Computed values

## Ge grain-boundary diffusion in fcc Rh along the Σ5 (210)[001] symmetric tilt boundary
GGA-PBEsol results
remark: the same calculation in r2SCAN missed its lab check
Ea along [001], with any defect formation energy included: 1.84 eV